First-principles data

r2SCAN meta-GGA gives Y2AsSe in I41/amd a bulk modulus of 82 GPa.
r2SCAN+rVV10 predicts that Zr3NbTe8 in R-3m has a states at Fermi level with spin-orbit coupling of 0.41 per eV per atom.
r2SCAN meta-GGA gives Pd3AuGa4 in R3 an interband ε2 (3 eV) of 15 and an interband ε2 (5 eV) of 7.1.
r2SCAN meta-GGA gives BaLa₄Mg₅ in P4/mmm a magnetisation of 0.004 T and a spin polarisation at Fermi level of 14 %.
r2SCAN+rVV10 predicts that CrPSe2S2 in C2/m has a field gradient Vzz (Cr) of -2.76 ×10²¹ V/m², a field gradient's asymmetry (Cr) of 0.22, a quadrupole coupling size (Cr) of 10.0 MHz, a highest NQR line (Cr) of 5.04 MHz, a field gradient Vzz (P) of 2.47 ×10²¹ V/m² and a field gradient's asymmetry (P) of 0.85.
r2SCAN meta-GGA predicts that Ti₃CrCo₂ in Cmmm has a net moment of 0.36 μB/atom.
r2SCAN meta-GGA gives SrPd₈Ga₄ in I4/mmm a states at the Fermi level per eV per atom of its element (Sr 4d) of 0.20, a states at the Fermi level per eV per atom of its element (Pd 4d) of 0.22, a states at the Fermi level per eV per atom of its element (Ga 4s) of 0.043 and a states at the Fermi level per eV per atom of its element (Ga 4p) of 0.35.
r2SCAN meta-GGA gives HoRhIn in P6̄2m a permittivity at 633 nm (ε1) of -0.18 and a permittivity at 633 nm (ε2) of 13.